compound & space group & functional & result \\
\hline
Li2CaNpTe4 & P2/m & HSE06 & calculated band-gap energy 1.14 eV \\
orthorhombic Y₂Zn₂Ga & Cmmm & r2SCAN & occupation n_4d per Y atom 2.4; EF-referenced center of mass of the occupied Y 4d partial DOS -1.90 eV; occupation n_3d per Zn atom 9.9; EF-referenced center of mass of the occupied Zn 3d partial DOS -7.40 eV; occupation n_4s per Ga atom 1.3; EF-referenced center of mass of the occupied Ga 4s partial DOS -6.21 eV \\
rhombohedral Rb₃MgPa₃S₈ & R3̄m & r²SCAN+rVV10 & occupation n_4p per Rb atom 6.0; EF-referenced center of mass of the occupied Rb 4p partial DOS -12.51 eV; occupation n_6d per Pa atom 2.4; occupation n_5f per Pa atom 1.8; EF-referenced center of mass of the occupied Pa 5f partial DOS -1.32 eV; occupation n_3p per S atom 4.7 \\
tetragonal Nb₂NiIr & P4/mmm & r2SCAN & absorptive part of the interband relative permittivity at 0.5 eV 62; absorptive part of the interband relative permittivity at 0.75 eV 41; absorptive part of the interband relative permittivity at 1 eV 34; absorptive part of the interband relative permittivity at 1.25 eV 33; absorptive part of the interband relative permittivity at 1.5 eV 35; absorptive part of the interband relative permittivity at 2 eV 36 \\
monoclinic RbNaBeBr₄ & P2₁/m & r²SCAN+rVV10 & effective mass of holes in the b direction 0.95 m_0; hole effective mass along a direction 11° from [101] 9.9 m_0; hole effective mass along a direction 8° from [101̄] 21 m_0 \\
monoclinic Y₄Ga₅Ge₂ & P2/m & r2SCAN & resistivity–mean free path product along the worst axis 21.4 ×10⁻¹⁶ Ω m² \\
orthorhombic Sr₂NiPtAl₄ & Amm2 & r2SCAN & resistivity–mean free path product along the worst axis 21.9 ×10⁻¹⁶ Ω m² \\
tetragonal SrNi₄Sn₆ & I4̄2m & r2SCAN & absorptive part of the interband relative permittivity at 0.5 eV 103; absorptive part of the interband relative permittivity at 0.75 eV 42; absorptive part of the interband relative permittivity at 1 eV 23; absorptive part of the interband relative permittivity at 1.25 eV 18; absorptive part of the interband relative permittivity at 1.5 eV 19; absorptive part of the interband relative permittivity at 2 eV 23 \\
triclinic Ti₁₁O₁₈ & P1 & r²SCAN+U & electron density-of-states effective mass 1.9 m_0; Nc at 300 K 6.4e+19 cm⁻³; ΔE to next CB (same spin) 0.08 eV; opposite-spin CB edge relative to the overall CB minimum 0.06 eV; mh* 13 m_0; effective hole mass for density of states calculations 10 m_0 \\
monoclinic CsPaOS₂ & P2₁/m & HSE06 & calculated Eg (direct) 3.46 eV; calculated band gap including spin-orbit coupling 3.38 eV; calculated SOC-corrected minimum direct gap 3.43 eV \\
monoclinic Na₂CaCoF₆ & P2₁/c & r²SCAN+U & ΔE_hull 43 meV/atom; mass density 3.33 g/cc \\
cubic cobalt ditelluride & Pa3̄ & r2SCAN & net magnetization 0.32 μB per atom \\
trigonal Ra₃Bi₂FeO₉ & P3̄m1 & r²SCAN+U & net magnetization 0.00 μB per atom \\
orthorhombic Ca₂AuAl & Amm2 & r2SCAN & formation energy per atom -0.54 eV atom⁻¹ \\
trigonal HfPdPt & P3̄m1 & r2SCAN & N(EF) 0.51 per eV per atom \\
monoclinic Sr₂Pt₂Zn₃ & C2/m & r2SCAN & absorptive part of the interband relative permittivity at 3 eV 7.4; absorptive part of the interband relative permittivity at 5 eV 4.8 \\